{"compound": "Rh2 Sn4 Zn1", "space_group": "R-3m", "system": "Ga_{Zn} center, 1 in 4", "method": "DFT-HSE06", "ΔE_sub [eV]": -0.25}
{"compound": "Ga1 Mn1 Sn1", "space_group": "I4/mmm", "system": "(001) facet, 18.3 Å film", "method": "DFT-HSE06", "D(E) averaged from about 0.2 eV below to about 0.2 eV above EF [states/eV per atom]": 0.322, "spin polarization near EF [%]": -7.95, "highest spin magnetic moment among all atomic sites [μB]": 3.788}
{"compound": "BaMn2Ge2", "space_group": "I4/mmm", "system": "(100) surface, 4.0 Å film", "method": "HSEsol", "D(E) averaged from about 0.2 eV below to about 0.2 eV above EF [states/eV per atom]": 0.299, "spin polarization near EF [%]": 82.87, "highest spin magnetic moment among all atomic sites [μB]": 4.042}
{"compound": "Pb3 S2 Se1", "space_group": "Immm", "method": "LAK", "remark": "doubtful", "hole effective mass (harmonic mean over directions) [mₑ]": 0.168}
{"compound": "Hf4 In1 N2 Zn1", "space_group": "P-6m2", "system": "In_{Zn}× center, 32-atom cell", "method": "DFT-r2SCAN", "D(E) averaged from about 0.4 eV below to about 0.4 eV above EF [states/eV per atom]": 0.309}
{"compound": "HfSn2S6", "space_group": "C2/m", "method": "DFT (LDA)", "theoretical Eg [eV]": 0.32}
{"compound": "In1 Zr2", "space_group": "C2/m", "method": "optB88-vdW", "D(E) averaged from about 0.2 eV below to about 0.2 eV above EF [states/eV per atom]": 0.701}
{"compound": "Ir1 O12 Sc6", "space_group": "R-3", "system": "V_{Sc}× center, 38-atom cell, from the pure elements", "method": "DFT-PBEsol", "remark": "doubtful: the cell isn't fully relaxed", "ΔEf [eV]": 11.89}
{"compound": "Si4 Ti1 W1", "space_group": "C2/m", "system": "(100) facet, 13.6 Å film", "method": "WC", "D(E) averaged from about 0.2 eV below to about 0.2 eV above EF [states/eV per atom]": 0.530}
{"compound": "CaY2In9", "space_group": "P4/mmm", "method": "rMS-RPBEl", "D(E) averaged from about 0.4 eV below to about 0.4 eV above EF [states/eV per atom]": 0.453}
{"compound": "HfTiCoIn", "space_group": "P4mm", "method": "vdW-DF2", "remark": "doubtful: it includes the strain energy of another functional's geometry", "ΔHf [eV/atom]": -0.07}
{"compound": "Mg11MnB4N12", "space_group": "Amm2", "system": "far pair", "method": "DFT-HSE06", "remark": "doubtful: the cell, or its vacuum, may be too small for this result", "defect pairing energy (negative when pairing is favourable) [eV]": 0.043}